Simulation summary

1. bare α-Al2O3(1-102), C atom (in C2H3O2; bonded to 2 O and C) of reacted acetic acid (split into C2H3O2 (on Al) and H (on O)), coverage 0.82 per nm²: PBEsol ΔSCF on r2SCAN+rVV10 geometries (remark: not checked against measurements; other products may be lower; less sure, as electrons probably drifted into a level that the hole pulls down) C 1s CLS vs. the C site with 2 O and one C as bonded neighbors in gas-phase AcOH -0.81 eV
2. SiO2 on 4H-SiC(0001) and (000-1), C atom (bonded to 1 H at 1.09 Å and 3 Si at 1.85 to 1.86 Å; bonded to the added H; 3.9 Å into the 4H-SiC from the interface at the Si face (0001) of 4H-SiC) at a Si vacancy with added 2 H (charge -2; 3.4 Å into the 4H-SiC from the interface at the Si face (0001) of 4H-SiC) in a stack: HSE06 ΔSCF (remark: atoms' shifts narrowly missed their lab check; one small model of the interface) ΔBE (C 1s, same atom, with defect minus without) -1.01 eV
3. bare Rh(111), C atom (bonded to 3 H, and to 3 Rh of the surface) of intact adsorbed CH3, coverage 1.01 per nm²: RPBE ΔSCF on r2SCAN+rVV10 geometries (remark: not checked against measurements) E_B(C 1s) + Φ(adsorbate-free surface) − E_B(C 1s of C bonded to 4 H in gas-phase CH4) -1.77 eV
4. OH-terminated α-cristobalite SiO2(101) bearing 4.9 single Si–OH groups per square nanometer, C atom (in C3H11AlNO3; bonded to 3 H and N; one of 3 alike) of the adsorbed product of the step O-AlH2(NMe3)* + O3 → O-AlH(NMe3)(OOOH)* (earlier: AlH3(NMe3) binds at O-H and loses H as H2), coverage 0.61 per nm²: HSE06 ΔSCF on r2SCAN+rVV10 geometries (remark: not checked against measurements; the product may have lower forms) core-level C 1s binding-energy shift (relative to C bonded to 3 H and N in gaseous AlH3(NMe3)) 0.15 eV
5. ZrO2(-111) (monoclinic, clean surface), C atom (in C5H7O2; bonded to O and 2 C; one of 2 alike) of reacted acetylacetone (enol) (split into C5H7O2 (on Zr) and H (on O)), coverage 0.75 per nm²: r2SCAN ΔSCF on r2SCAN+rVV10 geometries (remark: not checked against measurements; other products may be lower) ΔBE of C 1s with respect to C bonded to O and 2 C in isolated acetylacetone (C-O 1.25 Å, C-C 1.43 to 1.50 Å) -0.72 eV, initial-state part of the C 1s shift (relative to C bonded to O and 2 C in gaseous Hacac, C-O 1.25 Å, C-C 1.43 to 1.50 Å) 0.70 eV, final-state (screening) part of the C 1s shift (relative to C bonded to O and 2 C in gaseous Hacac, C-O 1.25 Å, C-C 1.43 to 1.50 Å) -1.42 eV
6. hydroxylated monoclinic HfO2(-111) surface (2.3 terminal OH/nm², 2.3 bridging OH/nm²), C atom (in C7H9Ru; bonded to H, 2 C and Ru; one of 4 alike) of the adsorbed product of the step O-H* + Ru(EtCp)2 → O-Ru(EtCp)* + EtCpH, coverage 0.76 per nm²: r2SCAN ΔSCF on r2SCAN+rVV10 geometries (remark: not checked against measurements; the product may have lower forms) core-level C 1s binding-energy shift (relative to C bonded to H, 2 C and Ru in gaseous Ru(EtCp)2, the lower in binding energy of 2 such) 0.00 eV, initial-state part of the C 1s shift (relative to C bonded to H, 2 C and Ru in gaseous Ru(EtCp)2, the lower in binding energy of 2 such) 0.93 eV, final-state (screening) part of the C 1s shift (relative to C bonded to H, 2 C and Ru in gaseous Ru(EtCp)2, the lower in binding energy of 2 such) -0.93 eV
7. adsorbate-free β-Si3N4(0001), C atom (in C12H9Co2O6; bonded to C and 2 Co, and to Si of the surface) of reacted dicobalt hexacarbonyl tert-butylacetylene (split into C12H9Co2O6 (on N and Si) and H (on N)), coverage 0.67 per nm²: HSE06 ΔSCF on r2SCAN+rVV10 geometries (remark: not checked against measurements; the surface is metastable, as it has a lower form; other products may be lower) core-level C 1s binding-energy shift (relative to C bonded to H, C and 2 Co in gaseous CCTBA) -1.26 eV
8. 4H-SiC, O_C–Ge_Si center, 4H polytype, charge +2, on the C site with 4 Si at 1.88 to 1.90 Å and the Si site with 4 C at 1.89 to 1.90 Å, atom: C with 3 Si at 1.88 to 1.92 Å and 1 Ge at 1.90 Å, 1.9 Å from the defect: r2SCAN ΔSCF (remark: such values missed their lab check) C 1s core-level shift relative to the same site in the perfect crystal 1.13 eV, C 1s core-level shift with respect to the site-averaged pristine bulk value 1.15 eV, initial-state contribution to the C 1s core-level shift relative to the same site in the perfect crystal 1.24 eV, ΔE_B(C 1s) due to final-state effects (vs. the same site in the pristine host) -0.11 eV
9. clean (100)-oriented TiN surface, C atom (bonded to H, 2 C and Co) of intact adsorbed CoCp(CO)2, coverage 0.86 per nm²: r2SCAN ΔSCF on r2SCAN+rVV10 geometries (remark: not checked against measurements; partly dissociated, with a bond stretched by over 18%) core-level C 1s binding-energy shift (relative to C bonded to H, 2 C and Co in gaseous CoCp(CO)2, after adding the adsorbate-free surface's work function) -3.71 eV, initial-state part of the C 1s shift (relative to C bonded to H, 2 C and Co in gaseous CoCp(CO)2, after adding the adsorbate-free surface's work function) -1.39 eV, final-state (screening) part of the C 1s shift (relative to C bonded to H, 2 C and Co in gaseous CoCp(CO)2, after adding the adsorbate-free surface's work function) -2.32 eV
10. bare θ-TaN(0001), ending in Ta, C atom (in C5HF6O2; bonded to H and 2 C, and to 2 Ta of the surface) of reacted hexafluoroacetylacetone (enol) (split into C5HF6O2 (on Ta) and H (on Ta)), coverage 1.12 per nm²: r2SCAN ΔSCF on r2SCAN+rVV10 geometries (remark: not checked against measurements; the surface is metastable, as it has a lower form; other products may be lower) core-level C 1s binding-energy shift (relative to C bonded to H and 2 C in gaseous Hhfac, after adding the adsorbate-free surface's work function) -2.00 eV, initial-state part of the C 1s shift (relative to C bonded to H and 2 C in gaseous Hhfac, after adding the adsorbate-free surface's work function) 0.98 eV, final-state (screening) part of the C 1s shift (relative to C bonded to H and 2 C in gaseous Hhfac, after adding the adsorbate-free surface's work function) -2.98 eV
11. bare RuAl(110), C atom (bonded to 3 H and C; one of 4 alike) of intact adsorbed SiH3(NiPr2), coverage 1.00 per nm²: RPBE ΔSCF on r2SCAN+rVV10 geometries (remark: not checked against measurements; at best metastable, as a reacted form is lower; the hole is probably overscreened in this small cell) E_B(C 1s) + Φ(adsorbate-free surface) − E_B(C 1s, C bonded to 3 H and C in SiH3(NiPr2) gas) -0.79 eV
12. clean Ir(111), C atom (in C5H7CuO2; bonded to O and 2 C; one of 2 alike) of the adsorbed product of the step Cu(acac)2 → Cu(acac)* + acac*, coverage 0.98 per nm²: r2SCAN ΔSCF on r2SCAN+rVV10 geometries (remark: not checked against measurements; the product may have lower forms; a charge-transfer final state, so the main line may lie higher) E_B(C 1s) + Φ(adsorbate-free surface) − E_B(C 1s of C bonded to 4 H in gas-phase CH4) 0.77 eV, final-state (FS) term of the C 1s CLS (ref. C bound to 4 H in CH4 gas, adsorbate-free surface WF added) -3.44 eV
13. bare Mo(110), C atom (bonded to 3 H and N; one of 3 alike) of intact adsorbed AlH3(NMe3), coverage 0.89 per nm²: RPBE ΔSCF on r2SCAN+rVV10 geometries (remark: not checked against measurements; at best metastable, as a reacted form is lower; the hole is probably overscreened in this small cell; a charge-transfer final state, so the main line may lie higher) core-level C 1s binding-energy shift (relative to C bonded to 3 H and N in gaseous AlH3(NMe3), after adding the adsorbate-free surface's work function) -0.17 eV
14. bare Si(100), with buckled dimers (p(2×2)), C atom (bonded to 3 H and Pt; C-Pt 2.12 Å; one of 2 alike) of intact adsorbed Pt(MeCp)Me3, coverage 0.85 per nm²: PBEsol ΔSCF on r2SCAN+rVV10 geometries (remark: not checked against measurements; partly dissociated, with a bond stretched by over 18%; at best metastable, as a reacted form is lower) core-level C 1s binding-energy shift (relative to C bonded to 3 H and Pt in gaseous Pt(MeCp)Me3) -1.26 eV
15. clean Pt(111), C atom (bonded to H, O and 2 C) of intact adsorbed iPrOH, coverage 0.94 per nm²: RPBE ΔSCF on r2SCAN+rVV10 geometries (remark: not checked against measurements) core-level C 1s binding-energy shift (relative to C bonded to H, O and 2 C in gaseous iPrOH, after adding the adsorbate-free surface's work function) -0.93 eV
16. clean NiSi(010) (Pnma setting, b the shortest axis), C atom (bonded to 3 H and N) of intact adsorbed MeNH2, coverage 0.89 per nm²: r2SCAN ΔSCF on r2SCAN+rVV10 geometries (remark: not checked against measurements; the thin slab distorts; the surface is metastable, as it has a lower form) core-level C 1s binding-energy shift (relative to C bonded to 3 H and N in gaseous MeNH2, after adding the adsorbate-free surface's work function) -0.13 eV, initial-state part of the C 1s shift (relative to C bonded to 3 H and N in gaseous MeNH2, after adding the adsorbate-free surface's work function) 2.22 eV, final-state (screening) part of the C 1s shift (relative to C bonded to 3 H and N in gaseous MeNH2, after adding the adsorbate-free surface's work function) -2.35 eV
17. clean Al(111), C atom (in C12H10Co2O6; bonded to 2 C and 2 Co) of reacted dicobalt hexacarbonyl tert-butylacetylene (rearranged), coverage 0.91 per nm²: RPBE ΔSCF on r2SCAN+rVV10 geometries (remark: not checked against measurements; other products may be lower; a charge-transfer final state, so the main line may lie higher) core-level C 1s binding-energy shift (relative to C bonded to 2 C and 2 Co in gaseous CCTBA, after adding the adsorbate-free surface's work function) -2.16 eV
18. clean (10-10)-oriented AlN surface, C atom (in C2H6N; bonded to 3 H and N; C-N 1.45 Å) of reacted HfCp(NMe2)3 (split into C9H17HfN2 (on Al and N) and C2H6N (on Al)), coverage 0.59 per nm²: HSE06 ΔSCF on r2SCAN+rVV10 geometries (remark: not checked against measurements; other products may be lower) C 1s core-level shift (CLS) from the C site with 3 H and one N as bonded neighbors in gas-phase Hf(C5H5)(NMe2)3 -0.84 eV
19. Si0.5Ge0.5(100) passivated with OH on the Si end and H on the Ge end of every dimer, switching sides from one dimer to the next in the row, C atom (in C6H18N3Ti; bonded to 3 H and N; one of 6 alike) of the adsorbed product of the step O-H* + Ti(NMe2)4 → O-Ti(NMe2)3* + HNMe2, coverage 0.82 per nm²: r2SCAN ΔSCF on r2SCAN+rVV10 geometries (remark: not checked against measurements; one random arrangement of the alloy; the product may have lower forms) core-level C 1s binding-energy shift relative to C bonded to 3 H and N in gaseous Ti(NMe2)4, a mean over 8 such atoms -0.72 eV, initial-state part of the C 1s shift (relative to C bonded to 3 H and N in gaseous Ti(NMe2)4, a mean over 8 such atoms) 0.34 eV, final-state (screening) part of the C 1s shift (relative to C bonded to 3 H and N in gaseous Ti(NMe2)4, a mean over 8 such atoms) -1.06 eV
20. clean (10-10)-oriented GaN surface, C atom (in C5H7O2; bonded to 3 H and C; one of 2 alike) of reacted acetylacetone (enol) (split into C5H7O2 (on Ga) and H (on N)), coverage 1.01 per nm²: r2SCAN ΔSCF on r2SCAN+rVV10 geometries (remark: not checked against measurements; other products may be lower) C 1s binding energy shift referenced to gas-phase 2,4-pentanedione (C bonded to 3 H and C), mean over 2 such atoms -1.03 eV, initial-state part of the C 1s shift (relative to C bonded to 3 H and C in gaseous Hacac, a mean over 2 such atoms) 0.29 eV, final-state (screening) part of the C 1s shift (relative to C bonded to 3 H and C in gaseous Hacac, a mean over 2 such atoms) -1.32 eV
21. Ge(100)-2×1 surface saturated with H–Ge–Ge–OH dimers, all oriented the same way within a row, C atom (in C2H5; bonded to 2 H and C, and to Ge of the surface) of reacted ZnEt2 (split into C2H6OZn (with OH from the slab, on O) and C2H5 (on Ge)), coverage 0.78 per nm²: r2SCAN ΔSCF on r2SCAN+rVV10 geometries (remark: not checked against measurements; other products may be lower) C 1s core-level shift vs. C bonded to 2 H, C and Zn in gas-phase ZnEt2 -0.77 eV, initial-state contribution to ΔE_B(C 1s) relative to C bonded to 2 H, C and Zn in gas-phase Zn(C2H5)2 1.21 eV, final-state (screening) part of the C 1s shift (relative to C bonded to 2 H, C and Zn in gaseous ZnEt2) -1.98 eV
22. clean (111)-oriented Cu2O surface, C atom (in C5HF6O2; bonded to O and 2 C; one of 2 alike) of reacted hexafluoroacetylacetone (enol) (split into C5HF6O2 (on Cu) and H (on O)), coverage 0.81 per nm²: HSE06 ΔSCF on r2SCAN+rVV10 geometries (remark: not checked against measurements; another termination may be more stable; the surface is metastable, as it has a lower form; includes a rearrangement of the slab; other products may be lower; less sure, as electrons probably drifted into a level that the hole pulls down) core-level C 1s binding-energy shift (relative to C bonded to O and 2 C in gaseous Hhfac, a mean over 2 such atoms) -2.53 eV
23. clean W(110), C atom (bonded to H, 2 C and Mo, and to W of the surface; C-C 1.45 to 1.53 Å, C-Mo 2.32 Å, C-surface W 2.33 Å) of intact adsorbed Mo(C6H6)2, coverage 0.88 per nm²: r2SCAN ΔSCF on r2SCAN+rVV10 geometries (remark: not checked against measurements; partly dissociated, with a bond stretched by over 18%) core-level C 1s binding-energy shift (relative to C bonded to H, 2 C and Mo in gaseous Mo(C6H6)2, after adding the adsorbate-free surface's work function) -0.78 eV, initial-state part of the C 1s shift (relative to C bonded to H, 2 C and Mo in gaseous Mo(C6H6)2, after adding the adsorbate-free surface's work function) 1.55 eV, final-state (screening) part of the C 1s shift (relative to C bonded to H, 2 C and Mo in gaseous Mo(C6H6)2, after adding the adsorbate-free surface's work function) -2.33 eV
24. clean Ru(0001), C atom (bonded to 3 H and Si; one of 6 alike) of intact adsorbed SiMe3(NHSiMe3), coverage 0.99 per nm²: RPBE ΔSCF on r2SCAN+rVV10 geometries (remark: not checked against measurements; at best metastable, as a reacted form is lower; the hole is probably overscreened in this small cell; a charge-transfer final state, so the main line may lie higher) core-level C 1s binding-energy shift (relative to C bonded to 3 H and Si in gaseous SiMe3(NHSiMe3), after adding the adsorbate-free surface's work function) -0.05 eV